Formula	Symmetry	Case	Theory	Result	measured
tetragonal Ga₂In₄Sb₃As₃	P4̄m2, #115	uniaxial [110] strain of +1%	PBE	lattice constant a 4.446 Å; lattice constant c 18.82 Å; density 5.306 g/cm³; mean distance to the nearest neighbour 2.673 Å; shortest distance from Sb to its first shell of neighbours 2.693 Å; longest distance from Sb to its first shell of neighbours 2.830 Å	-
monoclinic ordered Zr₀.₅Ti₀.₅O₂	Cm, #8	uniaxial [010] strain of -0.8%	PBEsol	lattice constant a 12.84 Å; lattice constant b 3.834 Å; lattice constant c 6.790 Å; density 4.227 g/cm³; mean distance to the nearest neighbour 1.910 Å; shortest distance from O to its first shell of neighbours 1.740 Å	unstrained Zr0.5Ti0.5O2 (orthorhombic, Pbcn): density 5.15 g/cm³ (theoretical density from unit cell)
trigonal zinc silicon nitride (ZnSiN₂)	P3m1, #156	+1% biaxial strain parallel to (112̄0)	PBE	lattice constant a 3.091 Å; lattice constant c 5.324 Å; density 4.616 g/cm³; mean distance to the nearest neighbour 1.795 Å; shortest distance from Zn to its first shell of neighbours 1.962 Å; longest distance from Zn to its first shell of neighbours 2.157 Å	-
monoclinic Sn₂Si₄C₃Ge₃	Cm, #8	+1.2% biaxial strain parallel to (010)	r2SCAN	lattice constant a 19.33 Å; lattice constant b 3.544 Å; lattice constant c 6.093 Å; density 4.805 g/cm³; mean distance to the nearest neighbour 2.098 Å; shortest distance from C to its first shell of neighbours 1.912 Å	-
rhombohedral indium monoselenide	-	uniaxial [112̄0] strain of +1.5%	PBE+D3(BJ)	lattice constant a 4.039 Å; lattice constant c 24.80 Å; density 5.458 g/cm³; mean distance to the nearest neighbour 2.661 Å; shortest distance from In to its first shell of neighbours 2.660 Å; longest distance from In to its first shell of neighbours 2.795 Å	unstrained InSe (rhombohedral, R3m): a = 4.015 Å, density 5.53 g/cm³
orthorhombic PdPtSi₂	Pmn2₁, #31	uniaxial [100] strain of -2%	LDA	lattice constant a 3.457 Å; lattice constant b 5.576 Å; lattice constant c 6.007 Å; density 10.26 g/cm³; mean distance to the nearest neighbour 2.419 Å; shortest distance from Pd to its first shell of neighbours 2.413 Å	-
tetragonal NbZrN₂	P4/mmm, #123	-3.6% biaxial strain parallel to (110)	PBE	lattice constant a 3.153 Å; lattice constant c 4.353 Å; density 8.150 g/cm³; mean distance to the nearest neighbour 2.170 Å; shortest distance from N to its first shell of neighbours 2.170 Å; longest distance from N to its first shell of neighbours 2.288 Å	-
WMoSe2Te2	P21/m	+0.75% uniaxial strain along [100]	PBE+D3(BJ)	lattice constant a 6.305 Å; lattice constant b 3.300 Å; lattice constant c 13.21 Å; density 8.488 g/cm³; mean distance to the nearest neighbour 2.611 Å; shortest distance from Se to its first shell of neighbours 2.501 Å	-
hexagonal Cu₂La	P6/mmm, #191	-	PBEsol	lattice constant a 4.287 Å; lattice constant c 3.749 Å; density 7.401 g/cm³; mean distance to the nearest neighbour 2.685 Å	a = 4.346, c = 3.807 Å (AlB2 type, X-ray powder diffraction)
trigonal Ge₂SbAlSe₅	P3m1, #156	+0.8% biaxial strain parallel to (0001)	rev-vdW-DF2	lattice constant a 3.941 Å; lattice constant c 15.77 Å; density 5.391 g/cm³; mean distance to the nearest neighbour 2.721 Å; shortest distance from Ge to its first shell of neighbours 2.754 Å; longest distance from Ge to its first shell of neighbours 2.868 Å	-
tetragonal NbScSr₂O₆	P4/mmm, #123	-	r2SCAN	lattice constant a 4.045 Å; lattice constant c 8.135 Å; density 5.104 g/cm³; mean distance to the nearest neighbour 2.133 Å	-
cubic Cd₃ZnLi₄As₄	P4̄3m, #215	under an applied pressure of 4 GPa	PBE	lattice constant a 6.103 Å; density 5.334 g/cm³; mean distance to the nearest neighbour 2.609 Å; shortest distance from Zn to its first shell of neighbours 2.538 Å; longest distance from Zn to its first shell of neighbours 2.538 Å; change in volume -6.844 %	-
PtNi6CuAl8	Pmmm	-	LDA	lattice constant a 2.864 Å; lattice constant b 5.724 Å; lattice constant c 11.62 Å; density 7.204 g/cm³; mean distance to the nearest neighbour 2.471 Å; shortest distance from Ni to its first shell of neighbours 2.443 Å	-
baddeleyite-type titanium dioxide	-	+1% biaxial strain parallel to (100)	PBEsol	lattice constant a 4.757 Å; lattice constant b 4.915 Å; lattice constant c 5.054 Å; density 4.559 g/cm³; mean distance to the nearest neighbour 1.916 Å; shortest distance from Ti to its first shell of neighbours 1.875 Å	unstrained TiO2 (akaogiite, P21/c): density 4.72 g/cm³
hexagonal zinc telluride (ZnTe)	P6₃mc, #186	initialized in form 1 of P63mc	PBEsol	lattice constant a 4.289 Å; lattice constant c 28.06 Å; density 5.736 g/cm³; mean distance to the nearest neighbour 2.626 Å; shortest distance from Zn to another atom 2.624 Å	ZnTe (zincblende, F-43m): density 5.7 g/cm³
TiGe2O6	C222	-	PBE	lattice constant a 5.474 Å; lattice constant b 9.847 Å; lattice constant c 6.115 Å; density 2.913 g/cm³; mean distance to the nearest neighbour 1.773 Å	-